At the DFT (LDA) level, BeMg3Hg3S7 [R3m] (+0.5% biaxial strain in the (0001) plane) shows a hole mass (harmonic mean over directions) of 0.305 m_e, an energy relative to the unstrained cell of 0.287 meV/atom and a mean in-plane stress, positive in tension of 0.458 GPa.
According to DFT-r2SCAN, ZrSi2N4 [Pm] (ε_[010] = -2.4%, uniaxial) (remark: doubtful) has a hole mass (harmonic mean over directions) of 1.390 m_e.
At the DFT-PBE level, KY2CuS4 [Cmcm] (+1% biaxial strain parallel to (001)) (remark: doubtful: the differences between the cells may be largely numerical noise or rounding) shows a hole mass (harmonic mean over directions) of 0.657 m_e.
At the DFT-PBEsol level, Sr2PbTiO6 [P4mm] (ε_[100] = -0.5%, uniaxial) shows a hole mass (harmonic mean over directions) of 1.431 m_e.
At the DFT (LDA) level, CdSnO3 [C2/m] (remark: doubtful) shows a hole mass (harmonic mean over directions) of 3.625 m_e.
According to DFT-PBEsol, In3P2As [I-4m2] (remark: doubtful: the gap is so narrow that the bands may be inverted) has a hole mass (harmonic mean over directions) of 0.051 m_e.
At the PBE+U level, KLaHf2O6 [Pmm2] (remark: doubtful) shows a hole mass (harmonic mean over directions) of 1.737 m_e.
According to DFT-PBE, Li2HfWO6 [R3] (ε_[0001] = -4.5%, uniaxial) (remark: doubtful) has a hole mass (harmonic mean over directions) of 3.528 m_e.